Simulation summary

Task: estimate the the learned potential PET-MAD, at its own relaxed structure and not DFT's result for S3Cl4O4 in P1.
Answer: volume in a learned potential, at its own relaxed structure 27.62 Å³ per atom, formation energy in a learned potential, at its own relaxed structures -0.646 eV per atom and energy above rivals in a learned potential, at its own relaxed structures 108 meV per atom

Q: What does r2SCAN give for NaIn2GaF6 in Fm-3m?
A: The formation energy is -2.50 eV per atom.

Task: estimate the r²SCAN+U+rVV10 result for KMnPO4·H2O in Pmn21.
Answer: net magnetic moment 0.00 μB per atom

Task: estimate the HSE06 result for lutetium oxychloride in R-3m.
Answer: theoretical band gap 6.08 eV

Task: estimate the HSE06 result for RbCdSb in P4/nmm.
Answer: theoretical least direct gap 0.18 eV

Q: What does HSE06 give for ordered BiGa0.5Al0.5O3 in Pm?
A: The theoretical band gap is 3.21 eV.

Q: What does r²SCAN+U give for Ti2VF9 in P2/m?
A: The density is 2.68 g/cm³ and the energy above competing phases is 14 meV/atom.

Q: What does r²SCAN+U give for K8Ni2Mo3O16 in C2 (remark: the magnetic order is undecided)?
A: The net magnetic moment is 0.07 μB per atom.